* ordered Cd₀.₈Hg₀.₂Te [Cm, monoclinic]: PET-OMat-S (machine-learned potential) shear modulus (Hill average) 12.59 GPa, Young's modulus (Hill average) 33.59 GPa, Poisson's ratio (Hill average) 0.334, longitudinal speed of sound in a polycrystal 2.937 km/s, transverse speed of sound in a polycrystal 1.465 km/s, elastic Debye temperature 147.6 K
* ZrNiGe [P4/nmm]: PET-OMat-S (machine-learned potential) shear modulus (Hill average) 76.94 GPa, Young's modulus (Hill average) 196.1 GPa, elastic constant C11 215.7 GPa, elastic constant C12 85.03 GPa, elastic constant C13 116.7 GPa, elastic constant C33 243.4 GPa